vdW-DF2 gives a freestanding sheet of graphite (C) (P63/mmc, No. 194) (layer number N = 1) an energy of cleavage of 0.4 J m⁻².

PBE+D3(BJ) predicts that a freestanding sheet of ordered Hf0.5Ti0.5S0.5Se1.5 (Pm, No. 6) (2-layer) has an energy of cleavage of 0.5 J m⁻².